First-principles data

According to r²SCAN, NbPr<sub>3</sub>O<sub>4</sub>Cl<sub>6</sub> (space group P6<sub>3</sub>/m) (remark: has imaginary modes) has an electronic permittivity of 3.98, a refractive index of 2.00, a birefringence of 0.109, a reflectance below the gap of 0.110, an electronic polarisability of 33.7 Å³ per formula unit and a highest polar longitudinal frequency of 759 cm-1.
According to HSE06, Bi<sub>2</sub>Ca<sub>2</sub>O<sub>5</sub> (space group P-1) has an electronic permittivity of 4.23, a refractive index of 2.06, a birefringence of 0.118, a reflectance below the gap of 0.119 and an electronic polarisability of 18.5 Å³ per formula unit.